Simulation summary

thermal ALD of MoSi2 on Mo/Si-terminated tetragonal MoSi2(110) from Mo((CH3)3CN)2(N(CH3)2)2, then SiHCl3, then H2, doses: 10 Pa for 2 s then 100 Pa for 10 s then 100 Pa for 10 s, with 5 s purges; a mean-field microkinetic model on optB88-vdW//rev-vdW-DF2 (worse than guessing on published processes) (remark: this model missed its lab check; growth from the precursor alone may be false; the model has no sink for the precursor's carbon, so any that stays limits growth; some by-products' volatility is assumed; saturation is unsure, as dense layers rebuild the surface; no growth of MoSi2, with solid Si3N4 favoured; that may be false, as this functional puts deposition too far uphill); net Mo growth per cycle (100 °C) 0.00 atoms/nm²; net Si growth per cycle (100 °C) 0.00 atoms/nm²; net Mo growth per cycle (200 °C) 0.00 atoms/nm²; net Si growth per cycle (200 °C) 0.00 atoms/nm²
a 4-layer stack of GaS in AbbA BccB AbbA BaaB stacking, sites lettered from the bottom, anions in capitals; DFT (LDA) (remark: not checked against measurements); valence band maximum relative to the vacuum above -5.801 eV; conduction band minimum relative to the vacuum above -4.186 eV